Calculated properties

Na₂N (space group #44) by r2SCAN+rVV10, harmonic → lowest optical phonon at Γ (negative if imaginary) by r2SCAN 14 cm⁻¹, highest phonon at Γ without the LO shift by r2SCAN 1972 cm⁻¹, lowest phonon among the waves that double the cell (negative if imaginary) by r2SCAN -171 cm⁻¹, frequency of the most imaginary phonon by r2SCAN with dispersion forces (negative, or 0 if there is none) -171 cm⁻¹, top of the phonon spectrum by r2SCAN 1972 cm⁻¹
MgAuSb (space group I-4c2) by r2SCAN+rVV10 → density 8.71 g/cm³, energy above competing phases 119 meV/atom, cohesive energy 3.15 eV/atom, states at Fermi level 0.04 per eV per atom
LiCuRu₄O₈ (space group #216) by r2SCAN meta-GGA → volume 11 Å³/atom
BiInO3 (space group R3c), temperature: 300 by r2SCAN meta-GGA → lattice thermal conductivity along c at 300 K by the Boltzmann equation in r2SCAN 4.09 W/(m K)
K₄In₄Ge₁₂Si₇ (space group #218), temperature: 300, mass of: K, mass: 23.0 by Boltzmann equation in PET-MAD, on a structure that the potential relaxed and DFT didn't, with K's mass set to 23 → share of the lattice thermal conductivity that is tunnelling between modes at 300 K by the Boltzmann equation in a learned potential, with one element's mass changed 13.48 %, share of the heat-carrying phonons' scattering that is by four-phonon collisions at 300 K by the Boltzmann equation in a learned potential, with one element's mass changed 9.7 %, free path beyond which half of the heat is carried at 300 K by the Boltzmann equation in a learned potential, with one element's mass changed 65.7 nm, lattice thermal conductivity along a at 300 K by the Boltzmann equation in a learned potential, with one element's mass changed 1.61 W/(m K), lattice thermal conductivity along b at 300 K by the Boltzmann equation in a learned potential, with one element's mass changed 1.61 W/(m K), lattice thermal conductivity along c at 300 K by the Boltzmann equation in a learned potential, with one element's mass changed 1.61 W/(m K)
(110) SrTe₃O₈ surface (space group #84) by r2SCAN+rVV10 → surface energy 0.8 J/m2
CsSr2LaNi8P8 (space group P4mm) by r2SCAN meta-GGA → bulk modulus 75 GPa
Ca₃Zn₃Sb₄ (space group #220) by r2SCAN meta-GGA → density 5.42 g/cm³, energy above competing phases 64 meV/atom, cohesive energy 2.78 eV/atom
Ca3Si8P14 (space group P21/c) by r2SCAN meta-GGA → lattice thermal conductivity along a at 300 K by the Boltzmann equation in r2SCAN 2.82 W/(m K), lattice thermal conductivity along b at 300 K by the Boltzmann equation in r2SCAN 2.24 W/(m K), lattice thermal conductivity along c at 300 K by the Boltzmann equation in r2SCAN 3.75 W/(m K), free path beyond which half of the heat is carried at 300 K by the Boltzmann equation in r2SCAN 45.8 nm, mean lattice thermal conductivity with one isotope of each element at 300 K by the Boltzmann equation in r2SCAN 2.95 W/(m K), share of the heat-carrying phonons' scattering that is by four-phonon collisions at 300 K by the Boltzmann equation in r2SCAN 8.0 %
Sr₄Ta₃VO₁₂ (space group #229) by r2SCAN meta-GGA → width of the clear window above the lowest plasmon 0.22 eV, width of the hyperbolic range of photon energy 0.00 eV, chroma C* 44, lightness L* 41, redness a* 31, yellowness b* 32
Ba3BiN (space group P63/mmc), carriers: holes by full matrix elements in PBEsol, on HSE06's bands → hole mobility from full matrix elements 200 cm²/(V s)
scandium carbodiimide (Sc₂(CN₂)₃) (space group #167) by r2SCAN meta-GGA → lattice thermal conductivity along a at 300 K by the Boltzmann equation in r2SCAN 4.06 W/(m K), lattice thermal conductivity along b at 300 K by the Boltzmann equation in r2SCAN 4.06 W/(m K), lattice thermal conductivity along c at 300 K by the Boltzmann equation in r2SCAN 6.68 W/(m K), free path beyond which half of the heat is carried at 300 K by the Boltzmann equation in r2SCAN 15.7 nm, mean lattice thermal conductivity with one isotope of each element at 300 K by the Boltzmann equation in r2SCAN 4.94 W/(m K), share of the heat-carrying phonons' scattering that is by four-phonon collisions at 300 K by the Boltzmann equation in r2SCAN 36.5 %